BeHfC (P6₃/mmc, No. 194) | rev-vdW-DF2 | total magnetic moment per atom 0.00 Bohr magnetons per atom
PbTlRbTe₃ (Cmcm, No. 63) | r2SCAN+rVV10 | cell volume per atom 37.4 Å3/atom